With PBEsol, we obtain for Zr3PtRh2Zn3 [P-62m] a bulk modulus of 160 GPa.

Calculations on Al6WO12 [R-3] with SevenNet-0 (machine-learned potential) yield a bulk modulus of 207 GPa.

Calculations on LaIr3Ni2 [P6/mmm, no. 191] with PET-OMat-S (machine-learned potential) yield a bulk modulus of 195 GPa.

Calculations on Ca2N2F [C2/c] with PET-MAD-S 1.6 (machine-learned potential) yield a bulk modulus of 67 GPa.